DFT results

amorphous Ga-Zn mixed oxide with a molar Ga-to-Zn ratio of 1:2, Zn atom (bonded to 4 O; to 5 O without the defect; 3.22 Å from the defect) at an O vacancy (charge 0; the missing O was bonded to 1 Ga and 3 Zn; nearest metals Zn at 1.4 Å, Zn at 1.8 Å, Zn at 1.8 Å, Ga at 3.2 Å and Zn at 3.2 Å) by HSE06 on r2SCAN geometries (remark: such values missed their lab check; a learned potential made the glass; includes a lasting rearrangement of the glass) → QCC C_Q for Zn-67 38.0 MHz
bond-breaking step that turns adsorbed CHNH into adsorbed HCN plus hydrogen adatom on Al/Ru-terminated RuAl(110) by r2SCAN+rVV10//rev-vdW-DF2 (remark: the same calculation in rev-vdW-DF2 missed its lab check; the slab's lower magnetic state isn't used) → E_TS − E_IS, with the adsorbed reactant as initial state 1.25 eV
Si3Ge in the P-4m2 structure with 0.521% substitution of Si by Te (1.9×10²⁰ cm⁻³), chemically ordered alloy, supercell of neutral dopants, mm2 dopant site with 2 Si and 2 Ge nearest neighbors, lattice constants from undoped r2SCAN, SOC not included by DFT-r2SCAN (remark: not checked against measurements; another form is close in energy, and other methods may prefer it) → conduction valley energy at k = 0.33·Z (from Γ) relative to the CBM in the undoped host 0.189 eV, Δ(E_valley − E_CBM) on doping for the conduction valley at fraction 0.33 from Γ toward Z -0.057 eV
hafnium oxide (space group Pca2_1, #29), polar orthorhombic structure with a > c > b, pulled along [010], all other stress components relaxed to zero by DFT-r2SCAN → effective elastic modulus of the slowest sound wave at tensile strain ε = 15% 4.4 GPa
bare Cu(111) surface, Cl atom (bonded to Si, and to Cu of the surface; one of 2 alike) of intact adsorbed SiCl3, surface concentration Γ = 1.14 nm⁻² by RPBE ΔSCF on r2SCAN+rVV10 geometries (remark: its lab check passed, but had no case like this) → Cl 2p3/2 core-level binding energy relative to E_F (calibrated against one experimental peak) 199.00 eV
zinc-blende gallium arsenide, F_{As}, total magnetic moment 1 μB for q = +1 and 0 μB for q = 0 by HISS (remark: one charge is never the lowest (negative U); it has rearranged away from the named sites) → mass-weighted displacement ΔQ between charge states +1 and 0 10.58 amu^½ Å, peak atomic displacement for the +1/0 charge-state pair 0.92 Å
tetragonal (P42/nmc) Hf0.5Zr0.5O2 with Sr on 3.12% of the cation sites, compensating vacancies on 1.56% of the O sites and uncompensated vacancies on 1.56% of the O sites, stress-free, one quasi-random Zr16Hf15SrO62 cell by DFT-r2SCAN (remark: the same calculation in r2SCAN+rVV10 missed its lab check; the tetragonal cell is distorted, and is tetragonal only on average; linear only in small fields) → ε_r^S (static, mean) 34.5, ε_min^S (static, smallest principal value) 23.9, ε_2^S (static, ε_1^S ≤ ε_2^S ≤ ε_3^S, principal values) 34.1, highest principal static k value at fixed strain 45.6
a-In–Ga–Zn–O with cation ratio In:Ga:Zn = 1:3:6, O atom (bonded to 2 Ga and 2 Zn; 3.23 Å from the defect) at an O vacancy holding one H (charge +1; as H on metal; the missing O was bonded to 4 Zn; nearest metals Zn at 1.8 Å, Zn at 2.1 Å, Zn at 2.7 Å, Zn at 2.8 Å and Ga at 3.5 Å) by DFT-r2SCAN (remark: such values missed their lab check; a learned potential made the glass) → electric quadrupole coupling constant C_Q of the O-17 nucleus 3.31 MHz, quadrupolar asymmetry parameter η_Q 0.72
Si vacancy with added 3 H near the interface of SiO2 on 4H-SiC(11-20), 2.3 Å deep in the 4H-SiC, measured from interface 1 by DFT-HSE06 (remark: one site in one model; shallow levels aren't counted) → stable charge state at the VBM of 4H-SiC 0.00 e, equilibrium defect charge with E_F aligned to the bottom of the conduction band of 4H-SiC -1 e
amorphous In-Zn mixed oxide with a molar In-to-Zn ratio of 1:2, Zn atom (bonded to 4 O and 1 H; to 4 O without the defect; 1.87 Å from the defect) at an O vacancy with one H 2.4 Å away (charge -1; as H on metal; the missing O was bonded to 2 In and 2 Zn; the metals nearest to the vacant site are In at 1.8 Å, Zn at 2.2 Å, In at 2.4 Å, Zn at 2.4 Å and Zn at 3.5 Å) by HSE06 on r2SCAN geometries (remark: such values missed their lab check; a learned potential made the glass; it may ionize in a larger cell; metals trap two of the electrons, and in HSE06 such forms are almost never as stable as charge +1) → QCC C_Q for Zn-67 -18.2 MHz
reaction SiH3Cl* → SiH3* + Cl* on Ni-terminated δ-Ni2Si(100) (axes b < a < c) precovered with 13.4 Si per nm², in-plane cell area 1.05 nm² by r2SCAN+rVV10//rev-vdW-DF2 (remark: not checked against measurements; the surface itself rearranges) → energy of reaction with all species adsorbed separately -1.87 eV
the reaction CH3CH2CH3* → CH3CH2CH2* + H* on Al/Cu-terminated η2-CuAl(001) (axes b < c < a) by rev-vdW-DF2 (remark: this method missed its lab check) → E_TS − E_IS, with the adsorbed reactant as initial state 1.38 eV, E_TS relative to the gas-phase reactant 1.07 eV
Nb4N3 (space group I4/mmm), Mn on Nb's site, the lowest of the inequivalent sites, rich limits set by the pure elements or spontaneous vacancies, ignoring other compounds by DFT-r2SCAN (remark: not checked against measurements) → solution energy of Mn under Nb-rich conditions, relative to bulk Mn 1.13 eV, solution energy of Mn under N-rich conditions, relative to bulk Mn -0.50 eV
CH3C(CH2)NC adsorbed on the (111) face of NiSi terminated by both nickel and silicon and already bearing 13.0 silicon adatoms per square nanometer, in-plane cell area 1.16 nm² by rev-vdW-DF2 (remark: this method missed its lab check on clean surfaces; the surface itself rearranges; the clean surface was searched harder than the layer) → change in adsorption energy relative to the clean surface (positive = weaker binding) 0.67 eV
amorphous Al2O3 with 7.2 OH per nm², N atom (in a molecule with no bond to the surface; bonded to 2 C and Si; accepting an H bond from O) of intact adsorbed SiMe3(NEt2), coverage 0.90 per nm² by PBEsol ΔSCF on r2SCAN+rVV10 geometries (remark: not checked against measurements; one small patch, and a learned potential made the glass; the surface is metastable, as it has a lower form) → core-level N 1s binding-energy shift (relative to N bonded to 2 C and Si in gaseous SiMe3(NEt2)) 0.15 eV
ordered Mg0.5Zn0.5O (space group Pmc2_1, #26), Pt_{Zn}, ordered alloy by DFT-HSE06 → zero-phonon line for hole capture in charge state 0 2.46 eV, relaxation energy for hole capture in charge state 0 1.54 eV, mean phonon energy of the q → q + 1 hole-capture transition with q = 0 40 meV, lower bound on the HR factor for hole capture at charge 0 38.1, ΔE_b (classical, nonradiative hole capture, q = 0) 0.14 eV, photoluminescence peak energy for radiative recombination of a valence-band hole with the defect in charge state 0 0.92 eV
amorphous In-Ga mixed oxide with a molar In-to-Ga ratio of 1:2, O atom (bonded to 1 In and 2 Ga; 2.79 Å from the defect) at an O vacancy holding one H (charge -1; as H on metal; the missing O was bonded to 2 In and 1 Ga; nearest metals Ga at 1.6 Å, In at 2.4 Å, In at 2.5 Å, Ga at 3.2 Å and Ga at 3.4 Å) by DFT-r2SCAN (remark: not checked against measurements; a learned potential made the glass; metals trap two of the electrons, and in HSE06 such forms are almost never as stable as charge +1; includes a lasting rearrangement of the glass; without the cell's charged background, about 0.2 eV higher per unit of positive charge; with the core hole its sign may differ) → initial-state O 1s binding energy relative to the average for oxygen in the defect-free film 0.10 eV, initial-state chemical shift of the O 1s XPS binding energy from the same atom's defect-free value 0.33 eV
N2H4* dissociation to NH2NH* + H* on C2H5/Ru(0001) with 5.9 C2H5 species/nm², in-plane cell area 1.02 nm² by rev-vdW-DF2 (remark: this method missed its lab check on clean surfaces' barriers; any barrier to entering the layer is left out) → E_TS relative to the gas-phase reactant 0.05 eV
alpha-quartz GeO2 (space group P3121), Al on Ge's site next to a vacancy of O, charge 0, spin 1/2, about C1 symmetry, nucleus: O with 2 Ge at 1.74 Å, 4.43 Å from the atom with the most spin by DFT-HSE06 → N_p↑ − N_p↓ in the atom's PAW sphere 0.005 electrons
tantalum carbide (space group Fm-3m, #225), P bound to the C vacancy by PBEsol on rescaled r2SCAN geometries (remark: not checked against measurements; the small cell strains the interstitial, raising its energy) → log₁₀ c_v for 50% P trapping at 100 °C (c_v in vacancies per host atom) -70.1, log₁₀ c_v for 50% P trapping at 400 °C (c_v in vacancies per host atom) -38.4, log₁₀ c_v for 50% P trapping at 800 °C (c_v in vacancies per host atom) -23.7
single N atom inserted into amorphous Ru80P20, single-cell value, site of lowest energy, neighbors Ru (1.94 Å), Ru (1.97 Å), Ru (2.00 Å), Ru (2.02 Å) by DFT-r2SCAN (remark: a learned potential made the glass) → lowest of the three local vibrational mode (LVM) frequencies of N in the frozen host 484 cm^-1, ν_2 of N (fixed host, ν_1 ≤ ν_2 ≤ ν_3) 587 cm^-1, ν_max of the three N modes (host fixed) 607 cm^-1
the reaction SiH3CH3* → CH3* + SiH3* on Si-terminated tetragonal WSi2(112) precovered with 4.8 CH3 per nm², 1.24 nm² cell by harmonic transition-state theory on r2SCAN+rVV10//rev-vdW-DF2 (remark: the same calculation in rev-vdW-DF2 missed its lab check on clean surfaces' barriers; the surface itself rearranges; the layer rearranges into a higher form than its reference, and a lower one may exist; DFT didn't follow the whole path; further bonds break past the saddle) → decadic logarithm of the forward rate coefficient in s⁻¹ at 200 °C -7.2, decadic logarithm of the forward rate coefficient in s⁻¹ at 300 °C -4.1, decadic logarithm of the forward rate coefficient in s⁻¹ at 400 °C -2.0, common logarithm of the rate constant of the back reaction in s⁻¹ per site, at 300 °C and unit coverages 5.3, log₁₀ of the reaction probability per gas-surface collision at 300 °C, without blocking by the layer -17.4
4H-silicon carbide (space group P6_3mc, #186), defect pair of Cl substituting for C and vanadium substituting for Si, 4H polytype, charge +1, spin 3/2, on the quasi-cubic site of C and the quasi-cubic site of Si, about Cs symmetry, nucleus: V with 4 C at 1.98 to 2.43 Å and 1 Cl at 2.35 Å, part of the defect and with the most spin by DD-PBE0 on HSE06 geometries (remark: not checked against measurements) → quadrupole coupling constant e²qQ/h for ⁵¹V -4.39 MHz
a-SiO2 surface at a coverage of 4.1 OH/nm², band of the symmetric C-H stretch of CH3 bonded to O (the lower in wavenumber of 2 such; one mode per cell) at the reacting site after the step O-H* + O-Hf(OMe)3* → (O)2Hf(OMe)2* + MeOH (earlier: Hf(OMe)4 monomer binds at O-H and loses OMe as MeOH), in-plane cell area of 1.5 nm² by rev-vdW-DF2 (remark: not checked against measurements; one small patch, and a learned potential made the glass; the product may have lower forms) → integrated IR absorption intensity per cell, polarised along the surface normal 1.3 km/mol